DFT results

[optB86b-vdW] a bilayer of GaSe-type Ga2SeTe (Se-Ga-Ga-Te from the bottom) on SnSe2 in AbC BccB stacking, sites lettered from the bottom, anions in capitals, strained to a common lattice (remark: not checked against measurements; rough, as the gap is nearly or fully closed): E_VBM − E_vac (top side) = -5.036 eV, conduction band minimum relative to the top vacuum level = -5.001 eV
[r2SCAN+rVV10] substrate-free Hf₀.₅Zr₀.₅O₂ film 6 cation layers thick, cut parallel to the (111) plane of the monoclinic P21/c crystal, Hf and Zr in alternate planes, bare, doped with 2 La for Hf and 1 O vacancy per 49 Å² cell, dopants in the second cation layer (remark: this method missed its lab check): energy of segregation from the slab's innermost layers (negative when energetically favourable) = -0.733 eV per La
[rev-vdW-DF2//r2SCAN+rVV10] amorphous GaF₃, ligand transfer F* + Si(CH3)4 → CH3* + SiF(CH3)3, which hands CH3 to a top Ga atom (originally bonded to 5 F), 1.39 nm² cell (remark: not checked against measurements; one site of one small amorphous model): pre-reaction adsorption energy, negative for a bound state = -0.47 eV, E(adsorbed products) − E(separated reactants) = -0.91 eV, reaction energy from the separated reactants to the separated products, in the surface's lowest form found = -1.33 eV
[HISS] monoclinic ZrO₂, barium substituting for zirconium, net spin 2 μB at charge +2 and 1 μB at charge +1 (remark: the same atoms are lower as another defect; from an extrapolated curve; such values missed their lab check): reorganisation energy λ for q = +2, starting at the q = +1 equilibrium geometry = 1.40 eV, Huang–Rhys factor on the q = +2 potential energy surface, starting from the q = +1 structure = 37
[LAK on r2SCAN geometries] rhombohedral (R3m) InGaZnO₄ in which 1.56% of the O is replaced by I ([I] = 7.7×10²⁰ cm⁻³), crystal with Ga and Zn in separate layers, periodic array of neutral dopants, site beside 1 Ga and 3 Zn, at the undoped r2SCAN lattice, no spin-orbit coupling (remark: not checked against measurements): E_F − E_CBM of the pure host at equal electron concentration with a homogeneous compensating background charge = 0.973 eV
[r2SCAN on r2SCAN+rVV10 geometries] bare Ag(111), C atom (in C2H5; bonded to 2 H and C, and to Ag of the surface) of the adsorbed product of the step ZnEt2 → ZnEt* + Et*, coverage 0.87 per nm² (remark: the product may have lower forms): Bader effective charge of carbon in the ground state = -0.17 e, C Bader charge (core-hole state, incl. hole charge) = -1.09 e, Bader electrons gained by the adsorbate upon core-hole creation (overestimates the charge transfer) = 0.77
[PBEsol on r2SCAN+rVV10 geometries] shorted FeCAP made of (001)-oriented Pca21 Hf₀.₅Zr₀.₅O₂ and (111)-oriented, titanium-terminated TiN electrodes, 8 cation planes thick, ordered alloy, rock-salt TiN strained to fit the film, abrupt single-domain model, polarization counted from cubic fluorite, with 1/2 O removed and 1/2 N added for each outermost cation at its top interface, polarized toward the top interface (remark: the same calculation in HSE06 missed its lab check; the film became distorted at an interface): electron barrier height for polarization directed away from the interface = 0.84 eV, n-type Schottky barrier with polarisation pointing towards the interface = 0.42 eV, hole SBH at the interface on the tail side of the polarization vector = 3.18 eV, φ_Bp at the interface where P points from the film into the electrode = 3.60 eV
[B3LYP-D4/C-PCM with no outer waters] aqueous [Zr(C4H4O5)(OH)2(H2O)2], distorted pentagonal bipyramidal, singlet, ligand bound by 1 alcohol OH and 2 carboxyl O, protonated at coordinated alcohol O; ligand, in any protonation state: L-malate: bond distance from zirconium to the nearest carboxyl oxygen of the ligand = 2.139 Å, longest Zr–O(carboxyl) bond length = 2.186 Å, Zr–OH bond length to the ligand's alcohol group = 2.343 Å, min. bond length (Zr-OH) = 1.992 Å, longest Zr–OH bond length = 2.020 Å, shortest Zr–O(aqua) bond length = 2.302 Å
[r2SCAN+rVV10] Mg_5 on Si(111):CH₃, one CH₃ per outermost Si atom, lowest heaped or upright form: shortest Mg-Mg distance in the cluster = 2.96 Å, d_min(H_surf) = 3.16 Å, total Bader charge of the cluster = 0.13 e, net Hirshfeld spin moment of the cluster = 0.0 Bohr magnetons, cluster/support interaction energy with the isolated cluster kept at its adsorbed geometry (positive for attraction) = 0.42 eV
[LAK ΔSCF on r2SCAN geometries] a-InZnO (In:Zn = 1:3), Zn atom (neighbours O at 1.98, 1.99 and 2.08 Å; H at 1.58 Å; nearest metal Zn at 3.00 Å; 1.58 Å from the defect) at an O vacancy holding one H (charge -1; as H on metal; the missing O was bonded to 2 In and 2 Zn; nearest metals Zn at 2.1 Å, In at 2.2 Å, In at 2.3 Å, Zn at 2.8 Å and Zn at 3.0 Å) (remark: not checked against measurements; a learned potential made the glass; it may ionize in a larger cell; metals trap two of the electrons, and in HSE06 such forms are almost never as stable as charge +1; without the cell's charged background, about 0.2 eV higher per unit of positive charge): Zn 2p chemical shift in binding energy, referenced to the average of all Zn sites in the defect-free film = 0.02 eV
[r2SCAN+rVV10] Co monomer on Ta(110) with a quarter of the first-layer atoms replaced by Mn (remark: this method missed its lab check on metal adatoms; the adatom is partly embedded, or the surface buckles under it; functionals disagree on its spin; the clean slab's structure differs between functionals; the added element's arrangement is assumed): atomic adsorption energy with respect to the isolated atom (negative means binding) = -4.725 eV
[r²SCAN] cubic Au in Fm3̄m, cubic, C bound to a monovacancy, C next to 5 Au: shortest carbon-gold distance = 2.06 Å, d(C–nearest occupied ideal Au site) = 1.81 Å, C displacement from the center of the nearest Au vacancy = 2.3 Å
[RPBE//r2SCAN+rVV10] hydroxylated (101) face of α-cristobalite (SiO₂) bearing 4.9 Q³ silanols per nm², etch step (*CH2)2(*O)SiF + H(g) → (*CH2)2SiF• + *OH (H• breaking the Si-O back bond, from the O side; CH2 in place of two of the site's O neighbours), 1.63 nm² cell (remark: not checked against measurements): pre-reaction adsorption energy (negative = favorable) = 0.03 eV, relative energy of the product (separated reactants = 0) = 1.22 eV, relative energy of the product at the best site found (separated reactants as zero) = 0.78 eV
[LAK on r2SCAN geometries] amorphous In-Ga-Zn-O (In:Ga:Zn = 1:1:4), O atom (bonded to 1 In, 1 Ga and 1 Zn; 2.81 Å from the defect) at an O vacancy holding one H (charge -1; as H on metal; the missing O was bonded to 1 Ga and 2 Zn; nearest metals Zn at 1.4 Å, Ga at 1.8 Å, Zn at 2.0 Å, Zn at 3.4 Å and In at 3.6 Å) (remark: such values missed their lab check; a learned potential made the glass; it may ionize in a larger cell; metals trap two of the electrons, and in HSE06 such forms are almost never as stable as charge +1): electric quadrupole coupling constant C_Q of the O-17 nucleus = 4.87 MHz
[PBEsol on r2SCAN+rVV10 geometries] freestanding (001)-oriented HfO₂ thin film 3 cation layers thick, cut from the ferroelectric orthorhombic Pca2_1 phase, polar axis c, with 1 × (OH⁻ added on the positive face and H⁺ added on the negative face) per 26 Å² cell (remark: not checked against measurements; the bare film is only metastable): H₂O adsorption energy per pair of charges placed on the faces, relative to the clean slab (negative if exothermic) = -3.436 eV
[r2SCAN+rVV10] α-Al₂O₃(0001) hydroxylated to 15.3 bridging OH/nm², reaction O-GaEt2* + H2O → O-GaEt(OH)* + C2H6 (co-reactant's ligand exchange; following O-H* + GaEt3 → O-GaEt2* + C2H6; the grafted Ga is bonded to one O and one OH of the surface), 1.37 nm² cell (remark: this method missed its lab check on barriers): E_a (from the adsorbed state) = 1.10 eV, saddle-point energy relative to the reactant asymptote = 0.37 eV, transition-state energy relative to the adsorbed products = 1.81 eV